First-principles data

r2SCAN run on IGZO (space group P2/m), interstitial In, Ga and Zn ordered in rows, charge +3, on the In site with 6 O at 2.17 to 2.23 Å finished: O Bader charge averaged over 2 atoms located 4.7 Å from the center of the defect = -1.29 e, O Bader charge averaged over 2 atoms located 4.8 Å from the center of the defect = -1.29 e, O Bader charge averaged over 2 atoms located 5.6 Å from the center of the defect = -1.30 e
r²SCAN on r²SCAN+rVV10 geometries run on pristine wurtzite ZnO(10-10), surface O atom (bonded to 3 Zn, and to Hf of the adsorbate; level with the adsorbate-free surface's top heavy atom) beside the adsorbed product of the step Hf(NEtMe)4 → Hf(NEtMe)3* + NEtMe*, coverage 0.75 per nm² (remark: the product may have lower forms) finished: O Bader charge (ground state) = -1.30 e, Bader atomic charge q(O) in the core-hole final state, hole charge counted = -0.81 e
r2SCAN run on rutile germanium dioxide (space group P42/mnm), oxygen–germanium divacancy, charge -2, atom: O with 2 Ge at 1.74 to 1.76 Å, 2.0 Å from the defect finished: net Bader charge on O in the ground state = -1.26 e, change in O Bader charge relative to the perfect crystal = 0.03 e
r2SCAN run on baddeleyite-type hafnium oxide, Cu dopant on a Hf site, charge -3, atom: O with 3 Hf at 2.04 to 2.15 Å, 3.1 Å from the defect finished: net Bader charge on O in the ground state = -1.31 e, change in O Bader charge relative to the perfect crystal = 0.05 e
r²SCAN on r²SCAN+rVV10 geometries run on hydroxylated (111) surface of MgO with a bridging OH coverage of 13.1 nm⁻², surface O atom (bonded to H and 3 Mg, and to O of the adsorbate; donating 2 H bonds to O; 0.2 Å above the adsorbate-free surface's top heavy atom) beside adsorbed atomic O, coverage 1.09 per nm² (remark: at best metastable, as a reacted form is lower) finished: O Bader charge (ground state) = -0.95 e
r2SCAN run on alpha-quartz SiO2 (space group P3221), B on Si's site next to a vacancy of O, charge +1 finished: net atomic charge from Bader analysis for one O atom 2.3 Å from the center of the defect = -1.60 e, net atomic charge from Bader analysis for one Si atom 2.3 Å from the center of the defect = 3.21 e, O Bader charge averaged over 2 atoms located 2.5 Å from the center of the defect = -1.60 e, net atomic charge from Bader analysis for one O atom 2.7 Å from the center of the defect = -1.59 e, net atomic charge from Bader analysis for one O atom 2.9 Å from the center of the defect = -1.61 e, net atomic charge from Bader analysis for one Si atom 3.3 Å from the center of the defect = 3.23 e
r²SCAN on r²SCAN+rVV10 geometries run on amorphous Al2O3 with 7.2 OH groups/nm², surface O atom (bonded to H and 3 Al; donating an H bond to O; 2.9 Å below the surface's top heavy atom) (remark: one small patch, and a learned potential made the glass; the surface is metastable, as it has a lower form) finished: O Bader charge (ground state) = -1.59 e, Bader atomic charge q(O) in the core-hole final state, hole charge counted = -0.94 e
r²SCAN on r²SCAN+rVV10 geometries run on bare, unpassivated (-111) surface of the monoclinic polymorph of ZrO2, surface O atom (bonded to 3 Zr, and to Mo of the adsorbate; 0.9 Å below the adsorbate-free surface's top heavy atom) beside intact adsorbed MoO2Cl2, coverage 0.75 per nm² (remark: at best metastable, as a reacted form is lower) finished: O Bader charge (ground state) = -1.32 e, Bader atomic charge q(O) in the core-hole final state, hole charge counted = -0.83 e
r²SCAN on r²SCAN+rVV10 geometries run on (2×2)-O_fcc/Ir(111) at θ_O = 0.25, O atom (bonded to C; one of 6 alike) of intact adsorbed dicobalt hexacarbonyl tert-butylacetylene, coverage 0.98 per nm² (remark: at best metastable, as a reacted form is lower) finished: O Bader charge (ground state) = -1.14 e, range (max − min) of O 1s shifts over like atoms in the initial-state approximation = 0.43 eV
r²SCAN on r²SCAN+rVV10 geometries run on adsorbate-free W(110), O atom (in C8H8O2Ru; bonded to C, and to W of the surface; one of 2 alike) of reacted tricarbonyl(1,3-cyclohexadiene)ruthenium (split into C8H8O2Ru (on W) and CO (on W)), coverage 0.88 per nm² (remark: other products may be lower) finished: O Bader charge (ground state) = -1.13 e, Bader atomic charge q(O) in the core-hole final state, hole charge counted = -0.75 e, extra electrons in the adsorbate's Bader volumes with the core hole relative to the ground state (overestimate of charge transfer) = 0.83, range (max − min) of O 1s shifts over like atoms in the initial-state approximation = 0.10 eV
r2SCAN run on rutile tin dioxide (space group P42/mnm), Ti dopant on a Sn site, charge 0, atom: O with 1 Ti at 2.00 Å and 2 Sn at 2.08 Å, 2.0 Å from the defect finished: net Bader charge on O in the ground state = -1.25 e, change in O Bader charge relative to the perfect crystal = 0.04 e
r²SCAN on r²SCAN+rVV10 geometries run on H/Si(110) (1 ML, one H on each top Si), O atom (in Cl2HMoO2; bonded to Mo, and to Si of the surface) of reacted MoO2Cl2 (turned into Cl2HMoO2 (with H from the slab, on Si)), coverage 0.80 per nm² (remark: other products may be lower) finished: O Bader charge (ground state) = -1.29 e
r2SCAN run on monoclinic gallium oxide, Ta dopant on a Ga site, charge +2, on the Ga site with 6 O at 1.94 to 2.07 Å, atom: O with 2 Ga at 1.90 to 2.07 Å and 1 Ta at 1.92 Å, 1.9 Å from the defect finished: net Bader charge on O in the ground state = -1.24 e, change in O Bader charge relative to the perfect crystal = 0.06 e
r2SCAN run on tantalum nitride (space group P-6m2), O in an interstitial position, most stable site, O next to 3 Ta and 6 N finished: Bader charge on O = -1.15 e, QTAIM atomic basin volume of O = 7.2 Å³
r2SCAN run on anatase titanium dioxide (space group I41/amd), Bi dopant on a Ti site, charge +1, atom: O with 2 Ti at 1.93 to 2.01 Å and 1 Bi at 2.05 Å, 2.0 Å from the defect finished: net Bader charge on O in the ground state = -1.16 e, change in O Bader charge relative to the perfect crystal = 0.00 e
r2SCAN run on 4H-silicon carbide, complex formed by O in an interstitial position and a P dopant on a C site, 4H polytype, charge -1, on the C site with 4 Si at 1.89 Å, atom: O with 3 Si at 1.65 to 1.73 Å, part of the defect finished: net Bader charge on O in the ground state = -1.72 e
r2SCAN run on aluminum (space group Fm-3m), O in an interstitial position, 108-site supercell finished: Bader charge on O = -1.86 e, d_min(O-Al) = 1.87 Å, coordination number of O = 4, relaxation volume ΔV_rel = 8.4 Å³, isotropic elastic dipole P_iso = 4.9 eV
r2SCAN run on HZO (space group Pc), complex formed by interstitial O and H in an interstitial position, polar orthorhombic phase, Hf and Zr in alternate (001) planes, charge -1, on the O site with 2 Hf at 2.04 to 2.14 Å and 1 Zr at 2.17 Å finished: net atomic charge from Bader analysis for one O atom 3.9 Å from the center of the defect = -1.33 e, net atomic charge from Bader analysis for one Hf atom 4.3 Å from the center of the defect = 2.64 e, net atomic charge from Bader analysis for one O atom 4.4 Å from the center of the defect = -1.33 e, net atomic charge from Bader analysis for one O atom 4.7 Å from the center of the defect = -1.32 e